Calculated properties

With r²SCAN+rVV10, we obtain for melt-quenched amorphous Se<sub>0.65</sub>Ge<sub>0.2</sub>Ga<sub>0.15</sub> (remark: a learned potential made the glass; this method failed its lab check; its conductivities tend to be low) a Allen-Feldman thermal conductivity (100 K) of 0.152 W/(m K), a Allen-Feldman thermal conductivity (150 K) of 0.164 W/(m K), a Allen-Feldman thermal conductivity (200 K) of 0.170 W/(m K), a Allen-Feldman thermal conductivity (250 K) of 0.173 W/(m K), a Allen-Feldman thermal conductivity (400 K) of 0.176 W/(m K) and a Allen-Feldman thermal conductivity (500 K) of 0.177 W/(m K).
Calculations on melt-quenched amorphous Nb<sub>0.65</sub>La<sub>0.18</sub>Bi<sub>0.12</sub>Si<sub>0.05</sub>O<sub>2.17</sub> with r²SCAN+rVV10 (remark: a learned potential made the glass; this method failed its lab check; its conductivities tend to be low) yield a Allen-Feldman thermal conductivity (600 K) of 0.797 W/(m K).